Simulation summary

Q: What does r2SCAN + T-matrix and Boltzmann transport give for Zr on Si's site in 3C-SiC (F-43m) (neutral) (remark: this method missed its lab check; may not be converged in the phonon mesh)?
A: The defect concentration at which κ_latt(300 K) is 10% below its defect-free value is 1.9e+18 per cm³ and the defect concentration at which κ_latt(300 K) is 50% below its defect-free value is 5.7e+19 per cm³.